Computed values

According to r2SCAN+rVV10, a vacuum-separated Hf0.5Zr0.5O2 (101) slab containing 8 cation planes and constructed from the non-centrosymmetric orthorhombic structure (space group Pca2_1) (polar axis c, Hf and Zr in alternate planes, with 1 H2O taken up on each face per 37 Å² cell) (remark: not checked against measurements; the bare film is only metastable; it may have no barrier to the lower form; sensitive to the arrangement of H; only metastable) has a change in ionisation energy from the bare film (from the bulk band edge, mean of both faces) of 0.27 eV.

At the r2SCAN+rVV10 level, a free-standing (001) film of 3 cation layers cut from polar orthorhombic (Pca21) HfO2 (polar axis c, with 1 × (OH⁻ added on the positive face and H⁺ added on the negative face) per 26 Å² cell) (remark: not checked against measurements; the bare film is only metastable; sensitive to the arrangement of H) shows a change in ionisation energy from the bare film (from the bulk band edge, mean of both faces) of -0.56 eV.

At the one-shot HSE06 on r2SCAN+rVV10 orbitals and geometries level, a vacuum-separated ZrO2 (111) slab containing 5 cation planes and constructed from the non-centrosymmetric orthorhombic structure (space group Pca2_1) (polar axis c, with 4 H2O taken up on each face per 46 Å² cell) (remark: not checked against measurements; some molecules are loosely bound and turn easily; sensitive to the arrangement of H) shows a change in ionisation energy from the bare film (from the bulk band edge, mean of both faces) of -1.64 eV.